Calculated properties

A surface Cu atom (bonded to 9 Cu, and to S of the adsorbate; 0.1 Å above the adsorbate-free surface's top heavy atom) beside intact adsorbed EtSH on clean (111) surface of copper (1.14 nm⁻² coverage) was studied in r²SCAN ΔSCF on r²SCAN+rVV10 geometries (remark: its lab check passed, but had no case like this), where its core-level Cu 2p3/2 binding energy (from the Fermi level, calibrated to one measured line) equals 932.79 eV, its core-level Cu 2p3/2 binding-energy shift (relative to the substrate's own line) equals -0.01 eV, its initial-state part of the Cu 2p3/2 shift (relative to the substrate's own line) equals 0.06 eV and its final-state (screening) part of the Cu 2p3/2 shift (relative to the substrate's own line) equals -0.07 eV.